First-principles data

Within r2SCAN, the (110) surface of fluorite-type LaH2 in Fm-3m (4.0 Å film) (remark: doubtful: it includes the strain energy of another functional's geometry) is found to have a specific surface energy of 0.91 J m-2.
the ordered Hf₀.₅Ti₀.₅C(1 1 0) surface in P4/mmm (8.9 Å thick film) was studied in rev-vdW-DF2 (remark: doubtful: it includes the strain energy of another functional's geometry), where its specific surface energy equals 1.96 J m-2.
Within PET-OMAD-S (machine-learned potential), the (100) surface of LaRuSi3 in I4mm (8.5 Å film) is found to have a specific surface energy of 1.22 J m-2.
Within PBEsol, the (1 1 0) surface plane of thortveitite (Sc₂Si₂O₇) in C2/m (15.4 Å thick film) (remark: doubtful: it includes the strain energy of another functional's geometry) is found to have a specific surface energy of 1.10 J m-2.
Within PET-MAD-S 1.6 (machine-learned potential), the (0 0 1) surface plane of aurostibite (AuSb₂) (13.6 Å thick film) is found to have a specific surface energy of 0.41 J m-2.
the Pt₃In₂(0001) surface in P6₃/mmc (20.6 Å thick film) was studied in PET-OMat-S (machine-learned potential), where its specific surface energy equals 0.67 J m-2.
the PtAu(112̄0) surface in P6̄m2 (4.2 Å thick film) was studied in PBE (remark: doubtful: it includes the strain energy of another functional's geometry), where its specific surface energy equals 1.41 J m-2.
Within PBEsol, the pyrite-type NiP₂(0 0 1) surface (13.5 Å thick film) is found to have a specific surface energy of 1.25 J m-2.
The (100) surface of alpha-cristobalite SiO2 in P43212 (5.0 Å film) was studied in r2SCAN+D3(BJ) (remark: doubtful: it includes the strain energy of another functional's geometry), where its specific surface energy equals 0.85 J m-2. In experiments on SiO2 (amorphous), the mean surface energy is 0.27 J/m² (surface enthalpy).
Within WC, the Ta₂NbSi₆(0 0 1) surface in C222 (19.7 Å thick film) (remark: doubtful: it includes the strain energy of another functional's geometry) is found to have a specific surface energy of 2.59 J m-2.
the CuAl₃(101̄0) surface in P3̄m1 (4.8 Å thick film) was studied in EAM (force field), where its specific surface energy equals 0.98 J m-2.
the Mg₃NiC₄(0 1 0) surface in Immm (4.3 Å thick film) was studied in r2SCAN (remark: doubtful: it includes the strain energy of another functional's geometry), where its specific surface energy equals 0.80 J m-2.
Within PBE+D3(BJ), the (11-20) surface of GaAl4P5 in R3m (3.9 Å film) (remark: doubtful: it includes the strain energy of another functional's geometry) is found to have a specific surface energy of 0.92 J m-2.
the Nb₂Mo₃(0 1 0) surface in C2/m (13.5 Å thick film) was studied in PET-OMat-S (machine-learned potential), where its specific surface energy equals 2.58 J m-2.
the VCo₂Al(1 1 0) surface in Fm3̄m (8.0 Å thick film) was studied in WC (remark: doubtful: it includes the strain energy of another functional's geometry), where its specific surface energy equals 2.51 J m-2.
Within PBE+rVV10L, the (010) surface of orthorhombic NiGe in Pnma (3.5 Å film) (remark: doubtful: it includes the strain energy of another functional's geometry) is found to have a specific surface energy of 1.44 J m-2.